Simulation summary

The (101) surface of BaPd4Ge4 (I4/m) (8.3 Å film) was studied in MS-PBEl (remark: doubtful: it includes the strain energy of another functional's geometry), where its surface formation energy equals 0.80 J/m². The (001) face of CrB-type yttrium monosilicide (d_slab = 5.7 Å) was studied in LDA (remark: doubtful: it includes the strain energy of another functional's geometry), where its surface formation energy equals 1.61 J/m². Within MACE-MPA-0 (machine-learned potential), the (010) face of orthorhombic TlGaO₂ (Ima2, #46) (d_slab = 8.0 Å) is found to have a surface formation energy of 0.59 J/m². The (101) face of tetragonal HfVAu₄ (P4/mmm, #123) (d_slab = 6.4 Å) was studied in r²SCAN, where its surface formation energy equals 1.82 J/m². Within r²SCAN, the (112̄0) face of trigonal Fe₃Co₅ (P3m1, #156) (d_slab = 3.7 Å) is found to have a surface formation energy of 2.26 J/m². Within r²SCAN+SOC, the (112̄0) face of trigonal TiNb₃C₂P₂ (P3m1, #156) (d_slab = 4.9 Å) (remark: doubtful: it includes the strain energy of another functional's geometry) is found to have a surface formation energy of 2.50 J/m². Within r²SCAN+rVV10, the (010) face of monoclinic BiIn₃Se₆ (P2₁/m, #11) (d_slab = 6.2 Å) is found to have a surface formation energy of 0.66 J/m². Within PET-OMat-S (machine-learned potential), the (101) face of tetragonal WPt₃Cu₂ (P4/mmm, #123) (d_slab = 10.7 Å) is found to have a surface formation energy of 1.99 J/m². Within PBEsol, the (100) face of tetragonal GdPt₂Ge₂ (P4/nmm, #129) (d_slab = 4.3 Å) is found to have a surface formation energy of 1.16 J/m². Within vdW-DF, the (010) face of orthorhombic sodium ozonide (Imm2, #44) (d_slab = 16.2 Å) (remark: doubtful: it includes the strain energy of another functional's geometry) is found to have a surface formation energy of 0.69 J/m². Within PBEsol, the (010) face of monoclinic Ag₂HgSiSeTe₃ (Cm, #8) (d_slab = 8.8 Å) is found to have a surface formation energy of 0.32 J/m². The (110) face of tetragonal Ta₄Nb₄Mo (I4/mmm, #139) (d_slab = 13.8 Å) was studied in rev-vdW-DF2 (remark: doubtful: it includes the strain energy of another functional's geometry), where its surface formation energy equals 2.50 J/m².